First-principles data

[LDA] tetragonal ZrSiO4 [I-4m2]: theoretical minimum direct band gap = 3.585 eV
[HSE06@PBE] MgSn3O4, two-dimensional crystal: theoretical minimum direct band gap = 3.560 eV
[HSE06] cinnabar-type HgTe, under 3 GPa pressure: theoretical bandgap energy = 0.46 eV; vs measured: HgTe (F-43m) at ambient pressure: band gap = 0.0 eV (300 K)
[PBEsol] CdMg4O5 [I-4m2], +0.8% biaxial strain in the (001) plane: average electron effective mass = 0.34 m₀